Calculated properties

[DFT-PBEsol] intermetallic Ti2ZnAl (space group P4/mmm) (remark: without LO-TO splitting): highest Γ-point phonon frequency = 314 cm-1
[DFT (r2SCAN)] chalcopyrite-type zinc tin antimonide (remark: without LO-TO splitting): highest Γ-point phonon frequency = 200 cm-1